First-principles data

Calculations on MgZrNi2 (Fm-3m) with EV93 yield an electronic DOS in a window of about ±0.2 eV centered on the Fermi energy of 0.745 states/eV per atom and an average Fermi velocity of 4.429 10⁵ m/s.
Calculations on AlSc₃C (P6₃/mmc) with MS-PBEl yield an enthalpy of formation of -0.50 eV per atom.
Calculations on ordered MgPbSe₁.₅Te₀.₅ (Cm) with GGA-PBEsol yield a polycrystalline transverse sound velocity of 1.790 km/s and a Debye temperature from elastic wave velocities of 199.8 K.
Calculations on CdAgZr₂ (P4/mmm) with SOGGA yield a volume per atom of 19.6 A^3/atom.